[r2SCAN meta-GGA] Mo5Os4Ir15 [C2/m]: magnetic moment per atom = 0.0 μB per atom
[r2SCAN meta-GGA] rhombohedral Zn2InTaO6 [R3, no. 146]: stabilisation energy of the self-trapped hole relative to the delocalised hole = 0.51 eV, depth of the hole polaron level = 1.64 eV
[r2SCAN meta-GGA] quaternary Heusler MnCoNiSn [F-43m, no. 216]: volume = 14 A^3/atom
[G0W0@r2SCAN] hexagonal Y2O2S (yttrium oxysulfide) [P63/mmc, no. 194]: minimum direct G0W0 band gap (r2SCAN starting point) = 4.77 eV, difference between the direct and fundamental band gaps (G0W0 from r2SCAN) = 0.03 eV